Simulation summary

* single Pt adatom at a densely packed step edge of Nb(110): r2SCAN+rVV10 (remark: this method missed its lab check on barriers; the slab's magnetism may be an artefact) barrier to adatom hopping along the ascending step edge, on the lower terrace side 0.544 eV
* one F atom replacing one O atom in a-InGaZnO4 cooled at a rate of 3 K ps⁻¹, oxygen position formerly bound to one zinc (1.98 Å) and three indium atoms (2.15, 2.17, 2.19 Å): HSE06 (relaxed in HSE06) (remark: a learned potential made the glass; not checked against measurements; one site in one model) Fermi level, counted upwards from the conduction band minimum, at which the ion takes two electrons and parts into a neutral O vacancy and a distant ion (charge +1) 0.80 eV
* N on O's site with added H near the interface of amorphous Al2O3 on bixbyite In2O3(001), 2.5 Å into the bixbyite In2O3 from interface 1: HISS (remark: one site in one model; a metastable level in HSE06; the passivant doesn't stay bonded at the defect; includes a wider rearrangement of the stack; an unsure charge correction; its depth differs with its charge; the same calculation in HSE06 missed its lab check) thermodynamic charge transition level ε(+5/+4) above the valence-band maximum of bixbyite In2O3 2.73 eV
* 1.4×10²¹ cm⁻³ Mg-doped InAlP2 (P-4m2 host, Al-site dopant fraction 12.5%), ordered alloy, periodically repeated neutral dopants, lattice constants fixed at the undoped r2SCAN values, no SOC: LAK on r2SCAN geometries (remark: not checked against measurements) Fermi level position below the valence band maximum of the undoped host at the same hole concentration with a jellium background 0.279 eV
* amorphous In-Ga oxide (In:Ga = 1:1), In atom (bonded to 5 O; 3.53 Å from the defect) at two interstitial H from a split H2 (charge 0; as one H on metal and a hydroxyl; the metals nearest to either H are In at 1.8 Å, Ga at 2.3 Å, In at 2.7 Å, In at 2.7 Å and In at 2.8 Å): LAK on r2SCAN geometries (remark: such values missed their lab check, which had only other elements; a learned potential made the glass) indium-115 quadrupolar coupling C_Q -179 MHz
* SnF4(001), reaction Sn* + CH3CN(g) → Sn(CH3CN)* at a top Sn atom (originally bonded to 6 F), 1.65 nm² cell: r2SCAN+rVV10 (remark: not checked against measurements) energy of reaction for ligand uptake -1.05 eV
* Ni substituting for Al at the Σ7 (321)[-111] symmetric tilt grain boundary in CsCl-type RuAl, area per solute atom of 1.00 nm²: GGA-PBEsol (remark: not checked against measurements) lowest segregation energy, referenced to a substitutional site in bulk RuAl (negative values favour segregation) -0.32 eV
* bare Si(100), with buckled dimers (p(2×2)), reaction Zr(NEtMe)4 → Zr(NEtMe)3* + NEtMe* (dissociative adsorption), 1.18 nm² cell: r2SCAN+rVV10 (remark: this method missed its lab check on barriers; a higher saddle may lie on the way; crowded by its periodic images; the saddle covers only a later part of the step) E_a (from the adsorbed state) 1.40 eV, transition-state energy relative to the separated reactants -2.92 eV
* freestanding (101)-oriented Hf0.5Zr0.5O2 thin film 8 cation layers thick, cut from the ferroelectric orthorhombic Pca2_1 phase, polar axis: c, cation order: alternating Hf/Zr planes, cell: 1×2 (74 Å²), positive face: 1 F⁻ added per cell, negative face: 1 O replaced with F per cell: one-shot HSE06 on r2SCAN+rVV10 orbitals and geometries (remark: not checked against measurements; includes the effect of the field from its faces' net charge; the bare film is only metastable) formation energy per surface charge pair from the bare film and HF, with H2O as byproduct (negative values are favorable) -4.563 eV
* H2O(ad) on an Ir(211) slab preloaded with 1.6 C5H4Et groups per nm², 1.82 nm² surface supercell: r2SCAN+rVV10//rev-vdW-DF2 (remark: the same calculation in rev-vdW-DF2 missed its lab check on clean surfaces; the clean surface's cell may differ in width) shift in adsorption energy vs. the clean surface (positive if weaker) 0.10 eV
* molybdenum monophosphide (MoP) (P-6m2, no. 187), freestanding 3.02 nm (0001) film, thickness 19 atomic layers, two Mo-terminated surfaces, plus an ordered top-side N adlayer, areal density 5.5 at./nm²: RPBE on rescaled r2SCAN geometries (remark: not checked against measurements) nitrogen adsorption energy ΔE_ads per adatom (referenced to ½ N2, negative if favorable, without zero-point correction) -1.57 eV
* amorphous indium gallium zinc oxide with an atomic ratio of In:Ga:Zn = 2:3:1, In atom (with a share of the trapped electrons; neighbours O at 2.31, 2.39, 2.41 and 2.45 Å; nearest metal Ga at 3.32 Å; 2.78 Å from the defect) at interstitial H (charge -1; as a hydroxyl; nearest metals Zn at 2.4 Å, Ga at 2.6 Å, In at 2.7 Å, In at 2.8 Å and Ga at 3.0 Å): LAK ΔSCF on r2SCAN geometries (remark: not checked against measurements; a learned potential made the glass; it may ionize in a larger cell; metals trap two of the electrons, and in HSE06 such forms are almost never as stable as charge +1; without the cell's charged background, about 0.2 eV higher per unit of positive charge) ΔBE(In 3d) relative to the In mean in the defect-free film -0.94 eV
* hydroxylated (-111) face of monoclinic-phase HfO2 bearing 2.3 terminal and 2.3 bridging OH groups per square nanometer, surface O atom (bonded to 2 Hf, and to Sn of the adsorbate; 0.6 Å below the adsorbate-free surface's top heavy atom) beside the adsorbed product of the step O-H* + O-Sn(NMe2)3* → (O)2Sn(NMe2)2* + HNMe2 (earlier: Sn(NMe2)4 binds at O-H and loses NMe2 as HNMe2), adsorbate coverage of 0.76 per nm²: r2SCAN on r2SCAN+rVV10 geometries (remark: the product may have lower forms) ground-state QTAIM charge of O -1.30 e, Bader charge on O in the core-hole state, including the charge of the hole -0.79 e
* the reactant complex of the gas-phase ligand exchange Ta((CH3)3CN)(N(CH3)2)3 + Al(CH3)3 → Ta((CH3)3CN)(N(CH3)2)2(CH3) + Al(N(CH3)2)(CH3)2, singlet: ωB97X-D3(BJ) Ta–N distance (bond broken in the reaction) 2.13 Å, Mayer bond index of the Ta-N bond that the reaction cleaves 0.65, Al–C distance (bond broken in the reaction) 1.99 Å, Mayer bond index of the Al-C bond that the reaction cleaves 1.04, Ta-C bond distance (bond that forms during the reaction) 3.51 Å, bond order (Mayer) of the Ta–C bond formed on going from reactants to products 0.09
* gas-phase ligand-exchange reaction WH2(O)F2 + BH3 → WH3(O)F + BH2F: transition-state theory with Eckart tunneling on CCSD(T)//ωB97X-D3(BJ) (remark: not checked against measurements; in ωB97M-V at 300 °C it's limited by collisions, so only an upper bound; overstated, as the saddle lies below the reactants; its basis overbinds saddles with such heavy atoms, so the barrier is probably too low) decadic logarithm of the reaction rate constant in cm³ per molecule per second at 100 °C in the high-pressure limit -9.2, decadic logarithm of the reaction rate constant in cm³ per molecule per second at 200 °C in the high-pressure limit -9.2, decadic logarithm of the reaction rate constant in cm³ per molecule per second at 300 °C in the high-pressure limit -9.1, decadic logarithm of the reaction rate constant in cm³ per molecule per second at 400 °C in the high-pressure limit -9.1
* the reaction TiCpCl3* + SiI3* → TiCpCl2* + SiClI3* on Si/Ti-terminated Ti5Si3(0001): harmonic transition-state theory on rev-vdW-DF2 (remark: this method missed its lab check on barriers; the program warned about an electronic state; an adsorbate's ring lies on the surface, and has nearly left its metal; an adsorbed state has a lower form, perhaps behind a barrier; a pose with a barely broken bond is lower; the path may rise further; a much lower path may exist; only an estimate, as no saddle converged; further bonds break past the saddle) log10(k_rev/s⁻¹) at 300 °C, per site at unit coverages 2.2
* β-Si3N4(0001) (6.0 OH/nm², 6.0 NH/nm²), In atom (bonded to 3 C, and to O of the surface) of intact adsorbed InMe3, adsorbate coverage of 0.67 per nm²: r2SCAN ΔSCF on r2SCAN+rVV10 geometries (remark: not checked against measurements; the surface is metastable, as it has a lower form) In 3d5/2 chemical shift with respect to In bonded to 3 C in trimethylindium (TMI) vapor -0.99 eV, initial-state component of the In 3d5/2 CLS relative to In bonded to 3 C in gaseous TMIn -0.02 eV, In 3d5/2 final-state shift ΔE_fs, referenced to In bonded to 3 C in the free TMIn molecule -0.97 eV
* aqueous cleavage of the Ge-H bond of GeH2(GeH3)-H (a cluster model of germanium) by HF with H3O⁺, 3 additional explicit water molecules, 1 M preassociated etchant, direct pathway without adduct formation: ωB97M-V/SMD//B3LYP-D4 (remark: this method missed its lab check; the change with temperature is unreliable; ωB97M-V's barriers for Ge and SiGe are far above those from measured etch rates) activation free energy at 80 °C (largest rise from the reactants or any earlier minimum) 143.9 kJ mol⁻¹, lg(k/s⁻¹) per bond from Eyring theory at 80 °C and c(preassociated etchant) = 1 mol/L -8.4
* monolayer InS (GaSe type) on monolayer ZrSe2, parallel-stacked, AbC AbbA, bottom-up stacking notation, uppercase anions, strained into a commensurate 1×1 cell: rev-vdW-DF2 (remark: not checked against measurements) energy of the valence band top measured from the vacuum level above -5.917 eV, CBM energy referenced to the top-surface vacuum level -5.347 eV
* gaseous SbMe2(iPr), name: isopropyldimethylantimony: binary-encounter-Bethe (BEB) theory on G0W0 levels//ωB97X-D3(BJ) (remark: not checked against measurements) total electron-impact ionization cross section at 70 eV 20.8 Å², total electron-impact ionization cross section at 100 eV 19.7 Å², total electron-impact ionization cross section at 200 eV 15.1 Å², total electron-impact ionization cross section at 500 eV 8.57 Å², total electron-impact ionization cross section at 1000 eV 5.13 Å²
* gallium(III) nitride (GaN), Sn-H pair (Sn_Ga–H_i), net magnetization 1 μB (q = +1), 0 μB (q = 0), metastable geometry for q = +1: HISS (remark: one charge is never the lowest (negative U)) mass-weighted atomic displacement between the relaxed +1 and 0 charge states 2.06 amu^½ Å, largest atom displacement on changing charge state, +1/0 0.30 Å
* reaction MoCp2Cl2* → Mo(cyclo[CCHCHCHCH])CpCl2* + H* on Mo(110) precovered with 11.4 H per nm², 1.75 nm² surface supercell: RPBE//rev-vdW-DF2 (remark: any barrier to entering the layer is left out) transition-state energy relative to the gas-phase reactant 0.81 eV
* amorphous SiO2 with 4.1 F atoms/nm², N atom (bonded to 2 C and Hf, and to Si of the surface) of intact adsorbed Hf(NEtMe)4, adsorbate coverage of 0.69 per nm²: r2SCAN ΔSCF on r2SCAN+rVV10 geometries (remark: its lab check passed, but had no case like this; one small patch, and a learned potential made the glass; the surface is metastable, as it has a lower form) E_B(N 1s) (adsorbate-free surface E_vac = 0, calibrated to one experimental line) 404.76 eV
* bare rutile TiO2(110), ordered monolayer of the phosphonic acid C11H23O3P (R-PO(OH)2 → RPO3H* + H*, R = undec-10-enyl, H* on a surface anion), surface density 5.23 molecules per nm², 2 in each cell: rev-vdW-DF2 (remark: this kind of calculation missed its lab check; sensitive to the slab's thickness; not every molecule is bonded to the surface; protons moved, so the layer isn't quite the equation's product) ML thickness (top atom of uncoated substrate to top atom of film, leaving out H) 15.3 Å